1. gaseous RuMe(CO)2, name: dicarbonyl(methyl)ruthenium: ωB97X-D3(BJ) minimum Hirshfeld spin population of an individual coordinated CO -0.01, maximum net Hirshfeld spin population (α − β) on one metal-bound CO 0.01
2. gaseous MnCl(CO)4⁺, sextet, cation of: tetracarbonylchloromanganese: ωB97X-D3(BJ) minimum Hirshfeld spin population of an individual coordinated CO 0.06, maximum net Hirshfeld spin population (α − β) on one metal-bound CO 0.07
3. gaseous Co(SiH3)(CO)4⁻, doublet, anion of: tetracarbonyl(silyl)cobalt: ωB97X-D3(BJ) minimum Hirshfeld spin population of an individual coordinated CO 0.02, maximum net Hirshfeld spin population (α − β) on one metal-bound CO 0.44